First-principles data

V_P in SrPTe₃ [P2₁/c] (in the growth that favours it most) was studied in r2SCAN+rVV10 with HSE06 band edges, where its defect formation energy E^f for a mid-gap Fermi level equals 1.17 eV. Within r2SCAN+rVV10 with HSE06 band edges, V_As in In₃AsSe₆ [P1̄] (in the growth that favours it most) is found to have a defect formation energy E^f for a mid-gap Fermi level of 1.14 eV.